Calculated properties

Ba3BiN (R-3m) by r2SCAN+rVV10 => ρ 6.28 g/cm^3, signed distance to the hull of all other phases (positive above) 11 meV per atom, atomisation energy per atom 3.88 eV atom⁻¹
Ra3Bi4O12 (P4/mmm, No. 123) by PBEsol => ρ 8.84 g/cm^3, signed distance to the hull of all other phases (positive above) 42 meV per atom, density of states at the Fermi level 0.10 per eV per atom
Cu6GeSi (Fm-3m) by r2SCAN => ρ 8.33 g/cm^3, signed distance to the hull of all other phases (positive above) 54 meV per atom, atomisation energy per atom 3.99 eV atom⁻¹, density of states at the Fermi level 0.28 per eV per atom
HoYRu2B4 (Pmn21) by r2SCAN => ρ 8.39 g/cm^3, signed distance to the hull of all other phases (positive above) 2 meV per atom, density of states at the Fermi level 0.62 per eV per atom